crystal; space group; functional; DOS within ~0.4 eV of EF [states/eV per atom]; spin polarization ratio near the Fermi energy [%]; largest atomic spin magnetic moment [μB]
NiCoMo2; I4/mmm, No. 139; SCAN+rVV10; 0.646; 27.74; 1.315